DFT results

| compound | space group | case | theory | remark | formation enthalpy [eV/atom] | lab value |
|---|---|---|---|---|---|---|
| LaIrSi3 | I4mm | - | BLYP | doubtful: it includes the strain energy of another functional's geometry | -0.6 | - |
| GaAsP2Se6 | R3, no. 146 | - | optB88-vdW | doubtful: it includes the strain energy of another functional's geometry | -0.1 | - |
| ordered Mg0.25Cd0.75O | P3m1, no. 156 | - | PBEsol | - | -1.4 | - |
| γ-GaSe | R3m, no. 160 | sheet, 1 ML | PET-OMAD-S+D3(BJ) (machine-learned potential) | - | -0.4 | - |
| ZrCoBi | F-43m, no. 216 | - | PBE | - | -0.5 | - |
| NbMo3Se8 | Pmm2, no. 25 | - | r²SCAN+D3(BJ) | - | -0.8 | - |
| MoP | P-6m2, no. 187 | - | PBEsol | - | -0.8 | - |
| TaGa2Al | I-4m2, no. 119 | - | PBEsol | - | -0.3 | - |
| Pt2Pd3 | Immm, no. 71 | - | MACE-MPA-0 (machine-learned potential) | - | 0.0 | - |
| Sb2Te3 | Pnma, no. 62 | - | LDA | doubtful: it includes the strain energy of another functional's geometry | -0.1 | Sb2Te3 (rhombohedral, R-3m): formation enthalpy = -56.5 kJ/mol (298 K) |
| AuZnGa | P-62m, no. 189 | - | r2SCAN | - | -0.1 | - |
| LiNbO3 | C2/c, no. 15 | - | PBEsol | - | -2.6 | LiNbO3 (R3c): formation enthalpy = -1338 kJ/mol |
| BeCd2 | C2/c, no. 15 | - | PBE+D3(BJ) | doubtful: it includes the strain energy of another functional's geometry | 0.3 | - |
| Sn3CdZnSe5 | Cm, no. 8 | - | AM05 | doubtful: it includes the strain energy of another functional's geometry | -0.4 | - |
| BiSc3Se2Te4 | - | sheet | revTPSS | doubtful: it includes the strain energy of another functional's geometry | -1.1 | - |
| IrPt2PdSi4 | Pm, no. 6 | - | PBEsol | doubtful: it includes the strain energy of another functional's geometry | -0.7 | - |
| Mg2TiGeO6 | R3, no. 146 | - | AM05 | doubtful: it includes the strain energy of another functional's geometry | -2.5 | - |
| Bi4Sb2STe8 | C2/m, no. 12 | sheet, 1 ML | r2SCAN | doubtful: it includes the strain energy of another functional's geometry | -0.2 | - |
| BaSrSi2N4 | Cmc21 | - | PBE | doubtful: it includes the strain energy of another functional's geometry | -1.2 | - |
| TiZrSnS6 | - | sheet | PBEsol | - | -1.1 | - |
| ordered In0.5Ga0.5Se | P3m1, no. 156 | - | LDA | doubtful: it includes the strain energy of another functional's geometry | -0.5 | - |
| HfZr3Si4S4 | I4mm | - | PW91 | doubtful: it includes the strain energy of another functional's geometry | -1.2 | - |
| AuSn2Sb2 | Aea2 | - | PET-OMat-S (machine-learned potential) | - | 0.0 | - |
| AlB2-type HfB2 | P6/mmm, no. 191 | - | PET-OMAD-S (machine-learned potential) | - | -1.0 | formation enthalpy = -326.4 kJ/mol |
| WTe2 | Pmn21, no. 31 | - | PET-OMAD-S (machine-learned potential) | doubtful: it includes the strain energy of another functional's geometry | -0.1 | formation enthalpy = -38 kJ/mol (single crystal, 298.15 K, fluorine combustion calorimetry) |
| NbCd3 | Pm-3m, no. 221 | - | PET-OMat-S (machine-learned potential) | - | 0.1 | - |
| Zr2AlN3 | I4/mmm, no. 139 | - | PBE | doubtful: it includes the strain energy of another functional's geometry | -1.4 | - |
| CsRbLa2Si8 | C2 | - | LDA | - | -0.2 | - |
| NaLiCa6N2 | P-6m2, no. 187 | - | r2SCAN | doubtful: it includes the strain energy of another functional's geometry | -0.5 | - |
| Co2Cu2In3Al3 | Pm, no. 6 | - | PBE | - | -0.2 | - |
| GeSe2 | Fdd2, no. 43 | - | PBEsol | doubtful: it includes the strain energy of another functional's geometry | -0.2 | GeSe2 (phase not stated): formation enthalpy = -93.2 kJ/mol (single crystal, 298.15 K, mean of two discrepant calorimetric methods, uncertainty 12 kJ/mol, fluorine combustion) |
| PtPdGeSi | P21/m | - | PBE | doubtful: it includes the strain energy of another functional's geometry | -0.5 | - |